[PBEsol] Mo₃Rh₅ intermetallic in Amm2, neutral vacant molybdenum site (VMo) (site 2 of 3), 32-atom cell, Mo-rich: formation energy E_f = 2.33 eV
[PET-OMat-S (machine-learned potential)] hafnium cobalt silicide HfCoSi in Pnma, (010) facet, 7.6 Å film: γ_surf = 2.36 J/m²